DFT results

Task: estimate the r2SCAN meta-GGA result for GaAlIn₂Ni₁₂ (#139) (remark: doubtful: it includes the strain energy of another functional's geometry).
Answer: ΔE_mix vs. P4/mmm Ni₆InGa and P4/mmm Ni₆InAl 0.967 meV per atom